Computed values

[PET-MAD, by classical dynamics] GeNb₂O₇ (C2/c), temperature: 1600: mean linear thermal expansion from 300 K to 1600 K in dynamics under a universal potential = 11.4 10⁻⁶/K
[PET-MAD] TaBeB₂ (Pnma), temperature: 1600: mean linear thermal expansion from 300 K to 1600 K in dynamics under a universal potential = 10.3 10⁻⁶/K, largest less least expansion among the cell's axes, from 300 K to 1600 K, in dynamics under a universal potential = 4.1 10⁻⁶/K
[PET-OMat] Li₅Mn₄O₁₀ (P1), temperature: 1600: mean linear thermal expansion from 300 K to 1600 K in dynamics under a universal potential = 24.7 10⁻⁶/K
[PET-OMat, by classical dynamics] U₃Rh₄Ge₄ (Immm), temperature: 1600: mean linear thermal expansion from 300 K to 1600 K in dynamics under a universal potential = 15.9 10⁻⁶/K
[PET-MAD] Zr₂TiSi₆ (Cmcm), temperature: 1600: mean linear thermal expansion from 300 K to 1600 K in dynamics under a universal potential = 12.8 10⁻⁶/K, largest less least expansion among the cell's axes, from 300 K to 1600 K, in dynamics under a universal potential = 8.4 10⁻⁶/K
[PET-OMat] Np₂Ir₃In (P6₃/mmc), temperature: 1600: mean linear thermal expansion from 300 K to 1600 K in dynamics under a universal potential = 13.1 10⁻⁶/K, largest less least expansion among the cell's axes, from 300 K to 1600 K, in dynamics under a universal potential = 13.8 10⁻⁶/K
[PET-MAD] HfO2 (C2/m), temperature: 1600: mean linear thermal expansion from 300 K to 1600 K in dynamics under a universal potential = 4.9 10⁻⁶/K, largest less least expansion among the cell's axes, from 300 K to 1600 K, in dynamics under a universal potential = 3.0 10⁻⁶/K